{"compound": "LaEu3Fe4C4", "space_group": "I4mm", "method": "MACE-MPA-0 (machine-learned potential)", "remark": "doubtful: it relaxed to a cell whose proportions differ from the given one's by over 8%", "Voigt–Reuss–Hill shear modulus [GPa]": 39.20, "Hill-averaged Young's modulus [GPa]": 100.2, "c11 [GPa]": 159.5, "c12 [GPa]": 34.19, "c13 [GPa]": 43.67, "c33 [GPa]": 119.9}